When L1₂-ordered Pt3Ag is calculated with HSE06, the N(E) within ~0.4 eV of EF is 0.613 states/eV per atom. We ran r2SCAN+SOC on cubic TaIr7 [Fm-3m, no. 225] and found that its N(E) within ~0.4 eV of EF is 0.717 states/eV per atom. When the (10-11) surface of ilmenite-type ZnGeO3 [R-3] (12.4 Å film) is calculated with r2SCAN, the surface energy γ is 1.5 J m⁻². We ran vdW-DF-C09 on the (11-20) face of rhombohedral BaRh2In [R-3m, no. 166] (4.6 Å slab) (remark: doubtful: it includes the strain energy of another functional's geometry) and found that its surface energy γ is 1.2 J m⁻². We ran BEEF-vdW on Fe3Ni2 [Pmna] and found that its net magnetic moment μ is 1.8 μB/atom. Measurements on Fe0.6Ni0.4 (alloy, Fm-3m) find a saturation moment per atom of 1.82 μB. We ran PBEsol on triclinic Fe2Co4Ni3Pd [P1, no. 1] and found that its net magnetic moment μ is 1.4 μB/atom. When the (010) face of monoclinic RbCl2F [Cm, no. 8] (4.6 Å slab) is calculated with PET-MAD-S 1.6 (machine-learned potential), the surface energy γ is 0.1 J m⁻². We ran HSE06 on the (0001) face of hexagonal CdO [P6_3/m, no. 176] (5.6 Å slab) and found that its electron affinity (EA) is 4.0 eV. When an isolated sheet of monoclinic HfTiVSe6 [Cm, no. 8] (1 layer thick) is calculated with rVV10, the cleavage energy Ecl is 0.4 J m⁻². When a Ga atom occupying a Pb lattice site (next to 4 S and 2 Se) in monoclinic PbSnSSe [P2/m, no. 10] (1 out of 8) is calculated with PET-MAD-S 1.6 (machine-learned potential), the substitution energy is 0.6 eV. When the (010) face of orthorhombic Ti3Ir2NiInAl2 [Amm2, no. 38] (6.2 Å slab) is calculated with r2SCAN+rVV10, the work function φ is 4.4 eV. When LaRhNiP2 [Cmme] is calculated with HSE06, the N(E) within ~0.4 eV of EF is 0.315 states/eV per atom. We ran rev-vdW-DF2 on a neutral S vacancy defect (site 3 of 3) in triclinic Hf4S3Se3Te2 [P1, no. 1] (24-atom supercell, elemental reference states) (remark: doubtful: it includes the strain energy of another functional's geometry) and found that its defect formation enthalpy ΔHf is 4.6 eV. When KNaPuCl6 [Cm] is calculated with PET-OMat-S (machine-learned potential), the volume per atom is 33 Å³ per atom. When tetragonal V3Fe [P4/mmm, no. 123] is calculated with r2SCAN, the N(E) within ~0.4 eV of EF is 0.708 states/eV per atom. When a Ta atom occupying a vanadium lattice site (site 2 of 2) in hexagonal V4InC2Sb [P-6m2, no. 187] (1 out of 16) is calculated with r2SCAN, the substitution energy is 0.0 eV. We ran HSE06 on an isolated sheet of monoclinic CaPb2Br6 [C2/m, no. 12] (2L) and found that its ionization potential is 7.6 eV. When a substitutional Sc impurity in rhombohedral Sb (6.25% Sc substitution) is calculated with r2SCAN+SOC, the N(E) within ~0.4 eV of EF is 0.184 states/eV per atom. When orthorhombic Hf3Zr2Mn [Cmmm, no. 65] is calculated with PBEsol, the softest optical mode frequency at q = 0 (negative if unstable) is -72.02 1/cm. We ran r2SCAN on monoclinic Cu4In3Sn3BiSb [Pm, no. 6] and found that its mean bond length at the Sb site for 4-fold coordination is 2.743 Å and its mean bond length at the Bi site for 4-fold coordination is 2.880 Å. We ran PET-OMat-S (machine-learned potential) on a neutral Zr vacancy defect (13-fold site) in trigonal Zr6RhAs2 [P31m, no. 157] (27-atom supercell, elemental reference states) and found that its defect formation enthalpy ΔHf is 2.6 eV. When the (110) face of cubic PdNiIn2 [Fm-3m, no. 225] (9.0 Å slab) is calculated with MACE-MPA-0 (machine-learned potential), the surface energy γ is 0.7 J m⁻². When tetragonal Ca8Pt5Au [I-4, no. 82] is calculated with r2SCAN, the a-axis length is 8.781 Å and the c-axis length is 8.760 Å. We ran LDA on a neutral Ge-on-Se antisite (site 1 of 5) in trigonal ordered Sn0.6Ge0.4Se2 [P-3m1, no. 164] (45-atom supercell) and found that its N(E) within ~0.4 eV of EF is 0.453 states/eV per atom. When Cu substituting for Ag in Mo5Ag2 [I4/mmm] (1 in 10) is calculated with r2SCAN+SOC, the N(E) within ~0.4 eV of EF is 0.702 states/eV per atom. We ran HSE12 on the (100) surface of HgTlCl [P4/nmm] (10.9 Å film) and found that its ionization potential is 5.0 eV. When the (010) face of orthorhombic TiTaMo3 [Fmm2, no. 42] (4.5 Å slab) is calculated with N12, the work function φ is 4.3 eV. When the (100) surface of CaIrSn [P4/nmm] (8.8 Å film) is calculated with TASK, the N(E) within ~0.2 eV of EF is 0.312 states/eV per atom. We ran LDA on the (010) surface of TiTaW2 [Imm2] (4.5 Å film) and found that its N(E) within ~0.2 eV of EF is 1.284 states/eV per atom. When Hf substituting for Ti (site 2 of 2) in Ti2WMoC3 [P1] (1 in 8) is calculated with BEEF-vdW (remark: doubtful: it includes the strain energy of another functional's geometry), the substitution energy is 0.2 eV. When the (11-20) face of trigonal NbTi2SiC4 [P3m1, no. 156] (6.5 Å slab) is calculated with HSE06 (remark: doubtful: it includes the strain energy of another functional's geometry), the surface energy γ is 2.0 J m⁻². When a neutral Mg-on-Ga antisite (4-fold site) in monoclinic MgZnGa4O8 [C2/m, no. 12] (28-atom supercell) is calculated with r2SCAN, the average outward displacement of the defect's nearest neighbors is 0.077 Å and the maximum host-atom displacement is 0.120 Å.